Calculated properties

1. HfNiPdSn in F-43m: r²SCAN unscreened plasma energy of free electrons 4.15 eV, lowest plasmon 14.27 eV, sunlight absorbed by an opaque piece 51 %, daylight through a 10 nm film 30 %, mean interband ε2 from 800 to 2500 nm 20